First-principles data

HSE06 run on A-lanthana, antimony-on-lanthanum substitution (Sb_La), charge +1, spin 1/2, about C3v symmetry, nucleus: La with 7 O at 2.38 to 2.78 Å, 5.3 Å from the atom with the most spin, mean of 3 alike (remark: this charge is never the stable one; the isotropic part lacks core polarization) finished: smallest-magnitude principal value of the ¹³⁹La hyperfine tensor = 6.26 MHz, middle eigenvalue of the ¹³⁹La hyperfine interaction tensor (ordered by absolute value) = 6.31 MHz, principal ¹³⁹La hyperfine coupling of largest magnitude = 6.90 MHz